Simulation summary

Crystal  Symmetry  Case  Method  Remark  Result
Hf2IrAl3  P63/mmc  Pd substituting for Ir, 1 in 6  DFT-r2SCAN  -  substitution energy 0.7 eV
In3Ga4P6As  Imm2  Se dopant on a P site (site 3 of 6), sublattice concentration 1/12  DFT-r2SCAN  -  substitution energy 0.7 eV
CaScCuS3  Cmcm  -  HISS  -  computed maximum gap around the Fermi energy 2.358 eV; computed gap between the highest occupied and lowest unoccupied levels 2.358 eV
HfAuIn(11-20)  P-6m2  t_film = 4.7 Å  BEEF-vdW  doubtful  DOS near EF (about ±0.2 eV) 1.095 states/eV per atom
BaSbAsO6(11-20)  P312  t_film = 5.1 Å  DFT-PBEsol  -  surface formation energy 0.8 J m⁻²
Rh3Cu  I4/mmm  neutral Cu-on-Rh antisite (site 1 of 2), 32-atom cell  HSE03  -  DOS near EF (about ±0.4 eV) 0.849 states/eV per atom
M-type lutetium tantalate  C2/c  S dopant on an O site (3-fold site), sublattice concentration 1/16  DFT-HSE06  -  substitution energy 4.4 eV
Ra2YMoO6(110)  Fm-3m  t_film = 8.9 Å  HISS  -  DOS near EF (about ±0.2 eV) 0.369 states/eV per atom
Mo2AsS2  P21/m  (010) surface, 4.7 Å film  DFT-PBEsol  -  surface formation energy 1.3 J m⁻²
MgPb2SSe2(11-20)  P3m1  t_film = 6.1 Å  DFT-PBEsol  -  ionization potential 4.7 eV
YPd2Si  P63/mmc  (10-10) surface, 14.7 Å film  DFT-HSE06  -  workfunction 3.5 eV
Co2IrNi3GeSi5  Pmm2  -  revTPSS  -  magnetic moment per atom 0.1 Bohr magnetons per atom
Y3Zn  P4/mmm  -  DFT-PBEsol  -  DOS near EF (about ±0.4 eV) 1.233 states/eV per atom
Sc4RuPd3(110)  P4/mmm  t_film = 6.8 Å  DFT-PBEsol  -  workfunction 4.0 eV
Mg5Au6Ga(001)  Immm  t_film = 6.9 Å  MVS  doubtful  workfunction 4.1 eV
Sc8Hf2Zr  P-1  Ti dopant on a Sc site (next to 2 Hf, 9 Sc and 1 Zr), sublattice concentration 1/24  DFT-PBEsol  -  substitution energy 0.3 eV
Ta2ReS5Se  Cm  two-dimensional crystal, 2 layers thick  r2SCAN+D3(BJ)  doubtful  workfunction 6.1 eV
AlB2-type magnesium diboride(10-11)  -  t_film = 12.7 Å  optB86b-vdW  -  workfunction 3.7 eV
CoPd3(110)  P4/mmm  t_film = 3.8 Å  DFT-r2SCAN  -  surface formation energy 1.8 J m⁻²
Ta2AuAl(110)  P4mm  t_film = 10.1 Å  r2SCAN+SOC  -  DOS near EF (about ±0.2 eV) 0.582 states/eV per atom
Y3O4Cl  Cmcm  S substituting for O (site 1 of 3), 1 in 16  DFT-PBEsol  -  substitution energy 3.0 eV
Ba5RhAu2(010)  Pbam  t_film = 13.4 Å  DFT-r2SCAN  -  average nearest-neighbour interatomic distance 3.092 angstrom; film thickness t from the outermost nuclear positions 12.81 angstrom; shortest interatomic distance 2.948 angstrom
Ga5P3As2(010)  Imm2  t_film = 9.8 Å  rSCAN  -  ionization potential 5.5 eV
Bi3GaO6  P21/c  -  HISS+SOC  -  average electron effective mass 0.79 m_0
AgCu4Zn8  C2/m  neutral H at an interstitial site, pure-element reservoirs, 26-atom supercell  r2SCAN+D4  -  energy of formation 0.8 eV
ScMn3Ni8  P3m1  Cu dopant on a Mn site (next to 3 Mn, 12 Ni and 1 Sc), sublattice concentration 1/9  DFT-r2SCAN  -  DOS near EF (about ±0.4 eV) 0.784 states/eV per atom; spin polarization P close to the Fermi level -50.06 %; M_tot per cell 44.05 Bohr magnetons; max. atomic spin moment ms 4.029 Bohr magnetons
VSb2Se4  P-1  Ti dopant on a vanadium site (site 1 of 2), sublattice concentration 1/4  MACE-MPA-0 (machine-learned potential)  doubtful: it includes the strain energy of another functional's geometry  substitution energy -1.0 eV
FeCo4Pt5(110)  Pmmm  t_film = 8.6 Å  DFT-r2SCAN  -  workfunction 5.0 eV
FrCuO(100)  Cmcm  t_film = 12.2 Å  DFT-r2SCAN  -  computed bandgap 0.8 eV
NbVAl6  P4/mmm  neutral Al vacancy (next to 8 Al, 2 Nb and 2 V), 32-atom cell  PBEsol+DMFT  -  largest lasting magnetic moment of any d shell in the paramagnetic regime 0.482 Bohr magnetons; highest instantaneous on-site magnetic moment of the d electrons 1.936 Bohr magnetons
ScGeSbTe4  Cm  -  r2SCAN+rVV10  -  average electron effective mass 0.32 m_0
In5Al2As6Sb  Cm  -  DFT-r2SCAN  -  a-axis lattice constant 30.58 angstrom; unit-cell parameter b 4.271 angstrom; c lattice constant 6.036 angstrom